First-principles data

formula	space group	case	theory	remark	binding energy Eb (positive values indicate an attractive interaction) [eV]
Mo (molybdenum)	Im-3m	interstitial C paired with Ta substituting for Mo, 108-site supercell, pair separation 2.22 Å, 4 common host neighbors, C coordinated by 5 Mo	r²SCAN	not checked against measurements	0.163
Ru (elemental ruthenium)	P6_3/mmc	interstitial B paired with Cu substituting for Ru, 96-site supercell, pair separation 3.31 Å, 3 common host neighbors, B coordinated by 6 Ru	r²SCAN	not checked against measurements	0.122